Computed values

compound & case & method & remark & result \\
\hline
the reaction Co(CO)(NO)* → Co(NO)* + CO* on Co/Si-terminated CoSi2(110) & - & rev-vdW-DF2 & this method puts whole depositions too far uphill & reaction energy for separately adsorbed reactants and products -0.64 eV \\
the reaction CHCHCHC* → CHCHC* + CH* on Al/Sc-terminated Al3Sc(111) & - & optB88-vdW//rev-vdW-DF2 & not checked against measurements & reaction energy for separately adsorbed reactants and products 0.51 eV \\
surface reaction CH3CH(CH3)O_ads → CH3C(CH3)O_ads + H_ads on single-crystal Ru(0001) & - & r²SCAN+rVV10//rev-vdW-DF2 & not checked against measurements & reaction energy for separately adsorbed reactants and products 0.09 eV \\
the reaction Ta(Cp)* + H* → Ta* + CpH* on Al-terminated Al3Ta(110) & - & RPBE//rev-vdW-DF2 & this method puts whole depositions too far uphill & reaction energy for separately adsorbed reactants and products 2.31 eV \\
decomposition of HCO* into CO* and H* over the Mo/Si-terminated (110) facet of MoSi2 in its tetragonal phase & - & rev-vdW-DF2 & not checked against measurements & reaction energy for separately adsorbed reactants and products -0.16 eV \\
the reaction CHNH2* → CHNH* + H* on Al-terminated Al3Ti(110) & - & r²SCAN+rVV10//rev-vdW-DF2 & not checked against measurements & reaction energy for separately adsorbed reactants and products -0.23 eV \\
the reaction CH3NH* → CH3N* + H* on Si-terminated NiSi2(111) & - & r²SCAN+rVV10//rev-vdW-DF2 & not checked against measurements & reaction energy for separately adsorbed reactants and products 1.14 eV \\
the reaction MoCp2* → Mo(cyclo[CCHCHCHCH])(Cp)* + H* on Mo(321) & - & r²SCAN+rVV10//rev-vdW-DF2 & this method puts whole depositions too far uphill & reaction energy for separately adsorbed reactants and products -0.56 eV \\
α-Al2O3(0001) slab with a fluorinated surface holding 15.3 F per nm² & ligand transfer F* + Hacac → acac* + HF, which hands acac to a top Al atom (originally bonded to 3 O and 3 F), 1.37 nm² cell & r²SCAN+rVV10 & not checked against measurements; a surface atom is also pulled from its site; the product has a lower form & ΔE (separated reactants → separated products) 2.54 eV; energy change on desorption of the gaseous product 0.98 eV \\
amorphous-phase Y2Si2O7 & reaction Y-O + H2O → Y-OH + H-O of one molecule with one Y-O bond, at one 2.31 Å bond picked as typical, with the attacked Y bonded to 7 O, and the leaving O to 1 Si and 2 Y at angles of 87° and 127° to the bond & rev-vdW-DF2 on r²SCAN+rVV10 geometries & the same calculation in r2SCAN+rVV10 missed its lab check on reaction energies; a learned potential made the glass; other bonds change too; the search is unsure in glasses with a metal; the attacked bond doesn't fully break & ΔE_rxn (vs. free molecule + empty glass, negative = favourable) 0.13 eV \\
surface reaction RhCl(PF3)2(ads) + Al(CH3)2(ads) → Al(CH3)2Cl(ads) + Rh(PF3)2(ads) on Rh(111) & - & r²SCAN+rVV10//rev-vdW-DF2 & this method puts whole depositions too far uphill; the slab's lower magnetic state isn't used & reaction energy for separately adsorbed reactants and products 0.26 eV \\
Si(100)-(2×1), with one H on each dimer atom & reaction Mo(PhEt)2 → Mo(PhEt)* + PhEt (with further changes of bonds; Mo(PhEt)2 = bis(ethylbenzene)molybdenum), 1.18 nm² cell & rev-vdW-DF2//r²SCAN+rVV10 & not checked against measurements; a structure isn't fully relaxed; other bonds change too & reaction energy between isolated reactants and isolated products -0.45 eV \\
surface reaction SiHCl_ads → SiCl_ads + H_ads on single-crystal Co(0001) & - & rev-vdW-DF2 & not checked against measurements & reaction energy for separately adsorbed reactants and products -0.61 eV \\
amorphous AlN & reaction Al-N + H2O → Al-OH + H-N of one molecule with one Al-N bond, at one 1.86 Å bond picked for a low transition state, with the attacked Al bonded to 4 N, and the leaving N to 4 Al at angles of 86°, 107° and 162° to the bond & rev-vdW-DF2 on r²SCAN+rVV10 geometries & the same calculation in r2SCAN+rVV10 missed its lab check on reaction energies; a learned potential made the glass; other bonds change too; the search is unsure in glasses with a metal; the molecule falls apart with no barrier; the attacked bond doesn't fully break & ΔE_rxn (vs. free molecule + empty glass, negative = favourable) -1.49 eV \\
PtF3* → PtF2* + F* step on the Si-terminated PtSi(011) slab (axes b < a < c) & - & optB88-vdW//rev-vdW-DF2 & this method puts whole depositions too far uphill & reaction energy for separately adsorbed reactants and products -1.16 eV \\
the reaction acac* + HI* → Hacac* + I* on Ir(111) & Hacac: acetylacetone (enol), acac: acetylacetonate & r²SCAN+rVV10//rev-vdW-DF2 & not checked against measurements & reaction energy for separately adsorbed reactants and products -1.89 eV \\
clean TiN(100) & reaction [C2H3O2]* + Ru(C6H6)(chd) → [C2H3O2]Ru(C6H6)* + chd (Ru(C6H6)(chd) = (benzene)(1,3-cyclohexadiene)ruthenium) at a full inhibitor layer of acetic acid (bound by AcOH → C2H3O2* + ½ H2; 5.6 per nm²), 1.78 nm² cell & r²SCAN+rVV10 & not checked against measurements; a spectator ligand has slipped on or left its metal & energy of the adsorbed products relative to the separated reactants 2.84 eV; reaction energy between isolated reactants and isolated products 3.38 eV \\
methylated a-SiO2 representing SiOCH, with surface densities of 2.8 nm⁻² for Si-CH3 and 1.4 nm⁻² for OH & reaction O-H* + HfCp2Me2 → O-Hf(C5H5)2Me* + CH4 (HfCp2Me2 = bis(cyclopentadienyl)dimethylhafnium), 1.45 nm² cell & r²SCAN+rVV10 & not checked against measurements; one patch of a glass that a learned potential made; the slab may have a lower form & energy of the adsorbed products relative to the separated reactants -2.77 eV; reaction energy between isolated reactants and isolated products -2.61 eV; gaseous product desorption energy 0.16 eV \\
amorphous-phase Si3N4 & reaction Si-N + HCl → Si-Cl + H-N of one molecule with one Si-N bond, mean over 3 typical bonds & r²SCAN+rVV10 & this method missed its lab check on reaction energies; a learned potential made the glass; many such bonds gave no path; at some sites the attacked bond doesn't fully break & ΔE_rxn (vs. free molecule + empty glass, negative = favourable) 2.14 eV \\
otherwise H-passivated Si(110) surface & reaction GeH2(g) → GeH2* (addition to dangling bonds; the Ge atom bridges the two sites) at two bonded surface atoms (bare Ge and bare Ge), 1.25 nm² cell & RPBE//r²SCAN+rVV10 & not checked against measurements & reaction energy ΔE, separated reactants → product -1.43 eV \\
*C2H5 → *C2H4 + *H on the Al/Ir-terminated IrAl(110) facet & - & optB88-vdW//rev-vdW-DF2 & not checked against measurements & reaction energy for separately adsorbed reactants and products -0.52 eV \\
surface reaction WO((CH3)3CN)(ads) → WO(ads) + (CH3)3CN(ads) on W(110) & - & optB88-vdW//rev-vdW-DF2 & this method puts whole depositions too far uphill & reaction energy for separately adsorbed reactants and products 0.08 eV \\
CH2CHCH2NC_ad → CH2CHCHNC_ad + H_ad on δ-Ni2Si (100) (Ni-terminated, axes b < a < c) & - & optB88-vdW//rev-vdW-DF2 & not checked against measurements & reaction energy for separately adsorbed reactants and products 0.40 eV \\
reaction Al(C2H5)2(EtCp)* → Al(C2H5)(EtCp)* + C2H5* on Al/Co-terminated CoAl(110) & - & optB88-vdW//rev-vdW-DF2 & this method puts whole depositions too far uphill; the program warned about an electronic state & reaction energy for separately adsorbed reactants and products -0.30 eV \\